First-principles data

crystal & symmetry & system & functional & remark & result \\
\hline
Pbca ZrO₂ doped with 3.12% Ge on the cation sublattice plus 3.12% uncompensated vacancies on the O sublattice & - & stress-free, one quasi-random Zr31GeO62 cell & r2SCAN+rVV10 & - & average effective coordination number of Ge 2.1; mean bond distance of Ge to its bonded neighbours 2.012 Å; average effective coordination number of Zr 6.7; mean bond distance of Zr to its bonded neighbours 2.145 Å; average effective coordination number of O 3.4; mean bond distance of O to its bonded neighbours 2.142 Å \\
alpha-quartz SiO₂ & - & B_{Si}-Hᵢ, in its lowest form at each charge & DD-r2SCAN & the supercell may bias an open shell's anisotropy; not checked against measurements & formation energy shift per percent of tensile biaxial (001) strain, q = +1, at EF = EV 55 meV/%; dE_f/dε for uniaxial stress ∥ [100] (ε > 0 in tension, q = +1, EF = E_VBM, min. over orientations) 15 meV/%; strain coefficient of the formation energy (tension positive) for uniaxial loading along [100] with free lateral relaxation, most positive over orientations, charge +1, Fermi level at EV 38 meV/% \\
monoclinic HfO₂ & - & Liᵢ defect, charge +1, atom: Hf with 7 O at 2.10 to 2.22 Å and 1 Li at 2.60 Å, 2.6 Å from the defect & DFT-r2SCAN & - & ground-state Bader charge of Hf 2.63 e; Δq_Bader(Hf) relative to the pristine bulk -0.02 e \\
the aqueous cleavage of the Si-Si bond of SiH2(SiH3)-SiH3 (a cluster model of silicon) by OH⁻ & - & 3 further explicit waters, etchant at 1 mol/L, associative path & ωB97M-V/SMD//B3LYP-D4 & this method missed its lab check & gas-phase electronic component of the free-energy barrier at 25 °C -77.2 kJ mol⁻¹; ΔΔG‡_solv (continuum model, 25 °C) 68.4 kJ mol⁻¹; ΔZPE‡ at 25 °C 11.3 kJ mol⁻¹; thermal enthalpy part of the Gibbs energy barrier at 25 °C -1.0 kJ mol⁻¹; entropic contribution (−TΔS‡) to the Gibbs free energy of activation at 25 °C 52.5 kJ mol⁻¹ \\
W_6 on TiN(111):F, with F in all sites of the next N layer & - & lowest form found, unreacted with the surface & RPBE & the same calculation in r2SCAN+rVV10 missed its lab check; a larger cell may hold a lower, longer shape; rests on an intact structure that is metastable against reacting with the surface; the heaped form may be barely stable, or a saddle; an idealized termination & energy gain per atom on clustering of isolated adatoms (positive if clustering is favorable) 4.37 eV; energy required to detach a single atom from the cluster onto the bare surface as an isolated adatom 5.79 eV; formation energy per atom with respect to bulk metal 3.26 eV; Eb = (E_slab + n E_atom − E_cluster/slab)/n 4.40 eV; dissociation energy into adsorbed 4-atom and 2-atom clusters 7.43 eV; dissociation energy into adsorbed 3-atom and 3-atom clusters 7.60 eV \\
monoclinic ZnGaInO₄ & P2/m & S_{O} defect, Ga and Zn ordered in rows, charge +1, spin 1/2, on the O site with 2 Ga and 2 Zn at a mean 2.03 Å, about Cs symmetry, nucleus: In with 6 O at 2.14 to 2.24 Å, 4.64 Å from the atom with the most spin, mean of 2 alike & DFT-HSE06 & this charge is never the stable one; the isotropic part lacks core polarization & isotropic hyperfine coupling constant a_iso for ¹¹⁵In -23.9 MHz; anisotropic ¹¹⁵In hyperfine interaction constant b (A∥ = a + 2b) 0.66 MHz \\
amorphous mixed oxide of indium, gallium and zinc in the atomic proportions 2:1:3 & - & Zn atom (bonded to 4 O; 3.50 Å from the defect) (the higher in coupling of 2 such) at interstitial H (charge -1; as H on metal; nearest metals In at 1.8 Å, In at 2.5 Å, In at 2.9 Å, In at 3.2 Å and Zn at 3.3 Å) & DFT-r2SCAN & such values missed their lab check; a learned potential made the glass; usually not the lowest form at this charge & ⁶⁷Zn NMR quadrupolar coupling parameter C_Q 33.9 MHz; quadrupole asymmetry parameter η 0.50 \\
the reaction Ir(C2H4)2(acac)* + O* → Ir(CH3C(O)CC(CH3)O)(C2H4)2* + OH* on Ir(111) & - & acac: acetylacetonate & r2SCAN+rVV10//rev-vdW-DF2 & this method puts whole depositions too far uphill & reaction energy with each species adsorbed separately -0.22 eV \\
methylated silica glass (SiCOH) with three Si atoms for every two methyl groups (simulation cell Si₂₇C₁₈O₄₅H₅₄) & - & reaction Si-CH3 + HF → Si-F + CH4 of one molecule with one Si-CH3 bond, at one 1.83 Å bond picked as typical, with the attacked Si bonded to 3 O and 1 C, and the leaving C to 3 H and 1 Si at angles of 110°, 110° and 113° to the bond & r2SCAN on r2SCAN+rVV10 geometries & the same calculation in r2SCAN+rVV10 missed its lab check on reaction energies; the glass is a bond-switching model & E_products − E_reactants (free molecule and empty glass as reactants, byproduct removed to the gas phase) -1.68 eV \\
clean (0001) surface of hexagonal La₂O₃ & - & surface O atom (bonded to 2 La, and to Hf of the adsorbate; 1.1 Å above the adsorbate-free surface's top heavy atom) beside the adsorbed product of the step Hf(NMe2)4 → Hf(NMe2)3* + NMe2*, coverage 0.83 per nm² & r2SCAN+rVV10 & the product may have lower forms & minimum bond distance r_min(O–La) 2.42 Å; largest bonded O–La distance 2.43 Å; O–Hf bond length to the adsorbate 1.97 Å \\
gas-phase reaction SiCl3OCH(CH2N(CH3)2)(CH3) → CH3N(CH3)CH2C(CH3)O + SiHCl3 & - & - & transition-state theory on PBE0-D3(BJ) with Lindemann falloff & the same calculation in ωB97M-V missed its lab check on main-group rates & log10 of the first-order rate constant in s⁻¹ at 300 °C under 100 Pa of N₂ -9.5 \\
MoO₂(C₂H₄)I* → MoO₂I* + C₂H₄* on Mo(110) & - & - & RPBE//rev-vdW-DF2 & - & transition-state energy relative to the adsorbed reactant 0.59 eV \\